According to r2SCAN-L, KRb2Ag3O6 (P2/m) has a mixing enthalpy with respect to Pmmm RbAgO2 and Pmmm KAgO2 of 2.292 meV/atom.